[DFT-HSE06] LiH2AsOF6 (space group Imma), neutral vacancy on the H sublattice, 44-atom cell: computed gap between filled and empty levels = 4.243 eV, net spin moment of the cell = 1 μB
[DFT-PBEsol] Mg-Sc-Pt compound MgSc5Pt4 (space group P4/mmm), neutral Mg antisite on the Sc site (site 1 of 3), 40-atom cell: density of states within about 0.4 eV of the Fermi level = 0.694 states/eV per atom
[vdW-DF3-opt1] Be-Zr compound Be17Zr2 (space group R-3m), Y incorporated on the Zr sublattice, 1 in 4 (remark: doubtful: it includes the strain energy of another functional's geometry): substitution energy = 0.96 eV
[DFT-HSE06] ordered W0.2Mo0.8Rh (space group P4/mmm): density of states within about 0.4 eV of the Fermi level = 0.413 states/eV per atom, shear modulus (Hill average) = 176.2 GPa, Young's modulus (Hill average) = 444.6 GPa, elastic constant C11 = 641.3 GPa, elastic constant C12 = 91.43 GPa, elastic constant C13 = 199.0 GPa